First-principles data

| crystal | symmetry | case | theory | remark | result |
|---|---|---|---|---|---|
| 3R-Nb₂CS₂ | - | after r2SCAN structural relaxation | LAK + Boltzmann transport with a constant relaxation time | the same calculation in r2SCAN missed its lab check on Hall coefficients for a constant mean free path; without dispersion, so weakly bound layers or chains may lie too far apart; the mean Hall coefficient's sign depends on the scattering that is assumed; so anisotropic that a polycrystal's value can lie far from the mean | ordinary RH (B ∥ a, B → 0, 295 K) 2.18 ×10⁻¹⁰ m³/C; normal Hall coefficient at 295 K in a weak magnetic field parallel to c (negative for n-type conduction) -2.03 ×10⁻¹⁰ m³/C; 295 K ordinary Hall coeff. (low field, avg. over directions, − for electrons, + for holes) 0.775 ×10⁻¹⁰ m³/C |
| Zr₃Cu₂Zn | Fd3̄m | after r2SCAN structural relaxation | r2SCAN with spin–orbit coupling + Boltzmann transport with a constant relaxation time | the same calculation in r2SCAN missed its lab check on Hall coefficients for a constant mean free path | ordinary Hall coefficient for ωcτ ≪ 1 at 295 K (RH < 0 for electrons) -1.21 ×10⁻¹⁰ m³/C |
| Hf₅NiSn₃ | P6₃/mcm | after r2SCAN structural relaxation | r2SCAN + Boltzmann transport with a constant mean free path | this method missed its lab check; a component's sign depends on the scattering that is assumed; the bands' parts of the mean Hall coefficient nearly cancel, so unequal scattering could change even its sign; so anisotropic that a polycrystal's value can lie far from the mean | ordinary RH (B ∥ a, B → 0, 295 K) -0.879 ×10⁻¹⁰ m³/C; normal Hall coefficient at 295 K in a weak magnetic field parallel to c (negative for n-type conduction) 0.106 ×10⁻¹⁰ m³/C; 295 K ordinary Hall coeff. (low field, avg. over directions, − for electrons, + for holes) -0.551 ×10⁻¹⁰ m³/C |
| Zr₅Te₄ | I4/m | after r2SCAN structural relaxation | r2SCAN with spin–orbit coupling + Boltzmann transport with a constant mean free path | the same calculation in r2SCAN missed its lab check; a component's sign depends on the scattering that is assumed | ordinary RH (B ∥ a, B → 0, 295 K) -0.160 ×10⁻¹⁰ m³/C; normal Hall coefficient at 295 K in a weak magnetic field parallel to c (negative for n-type conduction) 5.17 ×10⁻¹⁰ m³/C; 295 K ordinary Hall coeff. (low field, avg. over directions, − for electrons, + for holes) 1.62 ×10⁻¹⁰ m³/C |
| TaBe₁₂ | I4/mmm | after r2SCAN structural relaxation | PBEsol + Boltzmann transport with a constant relaxation time | the same calculation in r2SCAN missed its lab check on Hall coefficients for a constant mean free path | ordinary RH (B ∥ a, B → 0, 295 K) 3.63 ×10⁻¹⁰ m³/C; normal Hall coefficient at 295 K in a weak magnetic field parallel to c (negative for n-type conduction) 6.66 ×10⁻¹⁰ m³/C; 295 K ordinary Hall coeff. (low field, avg. over directions, − for electrons, + for holes) 4.64 ×10⁻¹⁰ m³/C |
| MgPd2 | Pnma | r2SCAN structure, axes b < a < c | HSE06 + Boltzmann transport with a constant mean free path | the same calculation in r2SCAN missed its lab check; so anisotropic that a polycrystal's value can lie far from the mean | ordinary RH (B ∥ a, B → 0, 295 K) -5.59 ×10⁻¹⁰ m³/C; ordinary low-field Hall coefficient RH for B ∥ b at 295 K (negative for electrons) -1.97 ×10⁻¹⁰ m³/C; normal Hall coefficient at 295 K in a weak magnetic field parallel to c (negative for n-type conduction) -1.36 ×10⁻¹⁰ m³/C; 295 K ordinary Hall coeff. (low field, avg. over directions, − for electrons, + for holes) -2.98 ×10⁻¹⁰ m³/C |
| LiMo₆S₈ | R3̄ | after r2SCAN structural relaxation | r2SCAN with spin–orbit coupling + Boltzmann transport with a constant mean free path | the same calculation in r2SCAN missed its lab check | ordinary RH (B ∥ a, B → 0, 295 K) 0.628 ×10⁻¹⁰ m³/C; normal Hall coefficient at 295 K in a weak magnetic field parallel to c (negative for n-type conduction) 0.706 ×10⁻¹⁰ m³/C; 295 K ordinary Hall coeff. (low field, avg. over directions, − for electrons, + for holes) 0.654 ×10⁻¹⁰ m³/C |
| Y₃Os₈B₆ | Fmmm | r2SCAN-optimized geometry with lattice parameters a < b < c | HSE06 + Boltzmann transport with a constant mean free path | the same calculation in r2SCAN missed its lab check | ordinary RH (B ∥ a, B → 0, 295 K) 1.92 ×10⁻¹⁰ m³/C; ordinary low-field Hall coefficient RH for B ∥ b at 295 K (negative for electrons) 9.09 ×10⁻¹⁰ m³/C; normal Hall coefficient at 295 K in a weak magnetic field parallel to c (negative for n-type conduction) -3.19 ×10⁻¹⁰ m³/C; 295 K ordinary Hall coeff. (low field, avg. over directions, − for electrons, + for holes) 2.60 ×10⁻¹⁰ m³/C |
| B2 MgTl | - | - | r2SCAN + Boltzmann transport with electron-phonon scattering | this method missed its lab check on Hall coefficients for a constant mean free path; may not be converged | ordinary Hall coefficient for ωcτ ≪ 1 at 295 K (RH < 0 for electrons) -0.027 ×10⁻¹⁰ m³/C |
| Pt13In9 | C2/m | r2SCAN structure, axes b < c < a | HSE06 + Boltzmann transport with a constant mean free path | the same calculation in r2SCAN missed its lab check; the mean Hall coefficient's sign depends on the scattering that is assumed | 295 K ordinary Hall coeff. (low field, avg. over directions, − for electrons, + for holes) -2.19 ×10⁻¹⁰ m³/C |
| γ-TiH | P42/mmc | r2SCAN structure | LAK + Boltzmann transport with a constant mean free path | the same calculation in r2SCAN missed its lab check; the lattice has imaginary phonons at 295 K in one or more functionals; a component's sign depends on the scattering that is assumed; so anisotropic that a polycrystal's value can lie far from the mean | ordinary RH (B ∥ a, B → 0, 295 K) 0.400 ×10⁻¹⁰ m³/C; normal Hall coefficient at 295 K in a weak magnetic field parallel to c (negative for n-type conduction) 1.94 ×10⁻¹⁰ m³/C; 295 K ordinary Hall coeff. (low field, avg. over directions, − for electrons, + for holes) 0.914 ×10⁻¹⁰ m³/C |
| B2 HfRh | - | after r2SCAN structural relaxation | r2SCAN with spin–orbit coupling + Boltzmann transport with a constant relaxation time | the same calculation in r2SCAN missed its lab check on Hall coefficients for a constant mean free path; the lattice has imaginary phonons at 295 K in one or more functionals | ordinary Hall coefficient for ωcτ ≪ 1 at 295 K (RH < 0 for electrons) -0.522 ×10⁻¹⁰ m³/C |